First-principles data

sulvanite-type Cu3NbTe4, Va_Nb defect
functional: r2SCAN+rVV10 with HSE06 band edges
remark: further charges may be stable
unpaired electrons (charge +1): 0.00
unpaired electrons (charge 0): 1
unpaired electrons (charge -1): 2
unpaired electrons (charge -2): 3

monoclinic AgGaTeSe in Cc, (010) slab, GaSe-terminated, with AgTe beneath
functional: r2SCAN+rVV10
tensile surface stress averaged over directions: 0.7 N/m